First-principles data

At the r2SCAN level, an O atom (bonded to 1 In, 1 Ga and 2 Zn at 1.84 to 2.51 Å) in amorphous InGaZnO4 (undefected host, quenched structure no. 8) (remark: such values missed their lab check; a learned potential made the glass) shows a C_Q (e²qQ/h) of ¹⁷O of 2.62 MHz and an asymmetry parameter η of the electric field gradient tensor of 0.69. At the r2SCAN with semicore states level, an O atom (bonded to 2 In, 1 Ga and 1 Zn at 1.98 to 2.26 Å) in amorphous In-Ga-Zn-O (In:Ga:Zn = 3:1:2) (undefected host, quenched structure no. 6) (remark: such values missed their lab check; a learned potential made the glass; the sign means little, as η is near 1) shows a C_Q (e²qQ/h) of ¹⁷O of -1.03 MHz. According to HSE06 on r2SCAN geometries, an O atom (neighbours Ga at 1.86 Å (which has 4 O), Zn at 1.95 Å (4 O), Zn at 2.07 Å (2 O), In at 2.43 Å (6 O); 3.3 Å from the defect) at an O vacancy holding one H (charge -1; as H on metal; the missing O was bonded to 2 In and 2 Zn; nearest metals In at 2.2 Å, In at 2.2 Å, Zn at 2.5 Å, Zn at 2.9 Å and Zn at 3.0 Å) in amorphous In-Ga-Zn oxide (In:Ga:Zn = 2:1:2) (remark: such values missed their lab check; a learned potential made the glass; it may ionize in a larger cell; metals trap two of the electrons, and in HSE06 such forms are almost never as stable as charge +1; includes a lasting rearrangement of the glass; the sign means little, as η is near 1) has a C_Q (e²qQ/h) of ¹⁷O of -1.92 MHz and an asymmetry parameter η of the electric field gradient tensor of 0.87. According to r2SCAN, an O atom (bonded to 3 In at 2.10 to 2.13 Å) in amorphous In2O3 (undefected host, quenched structure no. 1) (remark: such values missed their lab check; a learned potential made the glass) has a C_Q (e²qQ/h) of ¹⁷O of 4.28 MHz and an asymmetry parameter η of the electric field gradient tensor of 0.74. According to HSE06 on r2SCAN geometries, an O atom (bonded to 5 Zn; 2.96 Å from the defect) at interstitial H (charge +1; as a hydroxyl; nearest metals Zn at 2.4 Å, Zn at 2.5 Å, Zn at 2.5 Å, Zn at 2.6 Å and Zn at 2.7 Å) in amorphous InZnO_x (In/Zn = 1/5) (remark: such values missed their lab check; a learned potential made the glass; includes a lasting rearrangement of the glass) has a C_Q (e²qQ/h) of ¹⁷O of -1.84 MHz. According to HSE06 on r2SCAN geometries, an O atom (bonded to 2 In and 1 Zn at 1.91 to 2.10 Å) in amorphous In-Ga-Zn-O (In:Ga:Zn = 4:1:1) (undefected host, quenched structure no. 2) (remark: such values missed their lab check; a learned potential made the glass; the sign means little, as η is near 1) has a C_Q (e²qQ/h) of ¹⁷O of 4.13 MHz. At the r2SCAN level, an O atom (bonded to 2 In and 2 Ga; 2.88 Å from the defect) at an O vacancy (charge 0; the missing O was bonded to 3 In; nearest metals In at 1.7 Å, In at 1.9 Å, In at 2.6 Å, Ga at 3.4 Å and Ga at 3.5 Å) in amorphous InGaO_x (In/Ga = 1/1) (remark: such values missed their lab check; a learned potential made the glass) shows a C_Q (e²qQ/h) of ¹⁷O of 3.13 MHz and an asymmetry parameter η of the electric field gradient tensor of 0.47. At the r2SCAN with semicore states level, an O atom (bonded to 3 Ga at 1.83 to 1.91 Å) in amorphous GaZnO_x (Ga/Zn = 2/1) (undefected host, quenched structure no. 1) (remark: such values missed their lab check; a learned potential made the glass) shows a C_Q (e²qQ/h) of ¹⁷O of 5.06 MHz.